When the Cd_Al defect (12-fold site) in ε-Fe₅Al₈ (1/16 substitution) is calculated with PBEsol+DMFT, the largest long-lived d-shell local moment in the paramagnetic state is 1.471 μB and the largest instantaneous d-electron local moment is 2.131 μB. When the Vac_K× defect in cubic potassium vanadium bromide K₂VBr₆ in Fm3̄m (simulation box of 36 atoms) is calculated with PBEsol+DMFT, the largest long-lived d-shell local moment in the paramagnetic state is 0.953 μB and the largest instantaneous d-electron local moment is 1.732 μB.